Computed values

1. ordered Ta3W1.5Mo0.5 (113) surface in P21/m: r²SCAN workfunction 4.81 eV
2. YMnB in Cmcm, (131) surface: r²SCAN workfunction 2.76 eV
3. Dy2MgSi2 (210) surface in P4/mbm: r²SCAN workfunction 4.04 eV
4. Nb6AuSb in Pm-3, (221) surface: r²SCAN workfunction 3.92 eV
5. CaIr (0001) surface in R-3m: r2SCAN+rVV10 workfunction 2.62 eV
6. Sc6Cu2O (101) surface in P21/c: r²SCAN workfunction 3.61 eV
7. Nb2B3 (170) surface in Cmcm: r²SCAN workfunction 4.43 eV
8. Mn3As2 (40-1) surface in C2/m: r²SCAN workfunction 4.19 eV
9. Ba9In4 in I4/m, (100) surface: r²SCAN workfunction 2.41 eV
10. HfVIr (112) surface in Cmcm: r²SCAN workfunction 3.95 eV
11. Zr3N2 (11-26) surface in R-3c: GGA-PBEsol workfunction 3.04 eV
12. TaAu (100) surface in P4/mmm: r²SCAN workfunction 4.70 eV